Calculations on thermal ALD of RuSi on Ru/Si-terminated CsCl-type RuSi(110) from RuCl4, then SiH4 (doses: 10 Pa for 2 s then 100 Pa for 10 s, with 5 s purges) with a mean-field microkinetic model on r2SCAN+rVV10//rev-vdW-DF2 (worse than guessing on published processes) (remark: this model missed its lab check; growth from the precursor alone may be false; some by-products' volatility is assumed; the precursor may be bound too weakly, as this method favours another spin; self-limited growth, off the film's composition) yield a net Ru atom uptake per ALD cycle at 100 °C of 2.3 atoms/nm², a net Si atom uptake per ALD cycle at 100 °C of 3.4 atoms/nm², a net Ru atom uptake per ALD cycle at 200 °C of 7.9 atoms/nm² and a net Si atom uptake per ALD cycle at 200 °C of 12 atoms/nm². Calculations on thermal ALD of Ru on Ru(0001) from Ru(EtCp)(dmpd), then O3, then H2 (doses: 10 Pa for 2 s then 100 Pa for 10 s then 100 Pa for 10 s, with 5 s purges, dmpd: 2,4-dimethylpentadienyl) with a mean-field microkinetic model on r2SCAN+rVV10//rev-vdW-DF2 (worse than guessing on published processes) (remark: this model missed its lab check; the model has no sink for the precursor's carbon, so any that stays limits growth; no growth of Ru, with solid RuO2 favoured; that may be false, as this functional puts deposition too far uphill) yield a net Ru atom uptake per ALD cycle at 100 °C of 0.00 atoms/nm².